Computed values

compound & system & method & remark & result \\
\hline
clean (110) surface of tungsten & reaction Hf(NMe2)4 → C8H23HfN4* + H* (by C-H scission; Hf(NMe2)4 = tetrakis(dimethylamido)hafnium) at a full inhibitor layer of diethyl sulfide (bound by Et2S → C2H5S* + C2H5*; 2.7 per nm²), less one molecule per cell,, 1.48 nm² of surface per supercell & optB88-vdW//r2SCAN+rVV10 & not checked against measurements; the inhibitors move aside, over an unknown barrier & ΔE$_{rxn}$ (separated reactants → adsorbed products) -1.23 eV \\
2H-WSe$_{2}$ & Ga$_\text{W}$ center, under the most favourable growth conditions for the dopant, Δμ_Ga = -1.74 eV and Δμ_W = -1.83 eV relative to the elemental phases & r2SCAN+rVV10 with HSE06 band edges & not checked against measurements & charge-state +1 formation energy (E$_{F}$ at the VB maximum) 3.75 eV; charge-state 0 formation energy (E$_{F}$ at the VB maximum) 3.53 eV; charge-state -1 formation energy (E$_{F}$ at the VB maximum) 4.12 eV; charge-state -2 formation energy (E$_{F}$ at the VB maximum) 5.19 eV; charge-state -3 formation energy (E$_{F}$ at the VB maximum) 6.68 eV; formation energy for E$_{F}$ in the middle of the band gap 3.37 eV \\
low-density amorphous InGaZnO$_{4}$ (mass density 5.24 g/cm³) containing an O_i defect & E$_{F}$ = E$_{c}$, μ = ½E(O$_{2}$), O_a–O_b peroxo species when q = 0, r(O_a–In) = 2.15, 2.43 Å, r(O_b–In) = 2.15, 2.23 Å & DD-PBE0 & a learned potential made the glass; not checked against measurements, and a related check on crystals missed; a single hole may be bound too weakly; one site in one model; includes a lasting rearrangement of the glass & E$_{f}$ (q = -1) -0.24 eV \\
an isolated pair of neutral Na and Sc atoms & lowest electronic state found, spin-unrestricted & scalar-relativistic r2SCAN & - & ⟨S²⟩ value at R = 0.4 Å 0.00; ⟨S²⟩ value at R = 0.45 Å 2.01; ⟨S²⟩ value at R = 0.5 Å 2.00; ⟨S²⟩ value at R = 0.6 Å 2.00; ⟨S²⟩ value at R = 0.7 Å 2.04; ⟨S²⟩ value at R = 0.8 Å 2.09 \\